formula & system & functional & remark & result \\
\hline
amorphous In-Ga-Zn-O (In:Ga:Zn = 3:1:1) & In atom (bonded to 5 O; 3.75 Å from the defect) at interstitial H (charge +1; as a hydroxyl; nearest metals Ga at 2.4 Å, Zn at 2.4 Å, Zn at 2.7 Å, In at 3.0 Å and In at 3.2 Å) & HSE06 on r²SCAN geometries & such values missed their lab check, which had only other elements; a learned potential made the glass & quadrupole coupling C_Q of ¹¹⁵In -147 MHz \\
regular Si-Si bond near the SiO$_2$/Si(001) interface (model 3) & 1.6 Å into the Si from interface 1, total charge 0, reaction: Si-Si + H2S → Si-SH + H-Si & r²SCAN & one path at one site in one model; an end point may not be fully relaxed; more than one step, with one saddle converged; not checked against measurements & energy of the transition state relative to the neutral site alone and H2S in the gas 2.80 eV \\
non-crystalline Ga-Zn oxide of metal composition Ga:Zn = 1:1 & Zn atom (bonded to 4 O; 3.42 Å from the defect) at interstitial H (charge -1; as H on metal; nearest metals Zn at 1.7 Å, Ga at 1.8 Å, Zn at 3.1 Å, Zn at 3.2 Å and Ga at 3.2 Å) & LAK on r²SCAN geometries & such values missed their lab check; a learned potential made the glass; usually not the lowest form at this charge & quadrupole coupling C_Q of ⁶⁷Zn 24.0 MHz \\
α-cristobalite SiO$_2$(101) surface with 4.9 single silanol groups per nm² & C atom (in a molecule with no bond to the surface; bonded to 3 H and N; one of 10 alike) of intact adsorbed Ta(NMe2)5, coverage 0.61 per nm² & r²SCAN ΔSCF on r²SCAN+rVV10 geometries & not checked against measurements; at best metastable, as a reacted form is lower & core-level C 1s binding-energy shift (relative to C bonded to 3 H and N in gaseous Ta(NMe2)5) -0.15 eV; initial-state part of the C 1s shift (relative to C bonded to 3 H and N in gaseous Ta(NMe2)5) 0.34 eV; final-state (screening) part of the C 1s shift (relative to C bonded to 3 H and N in gaseous Ta(NMe2)5) -0.49 eV \\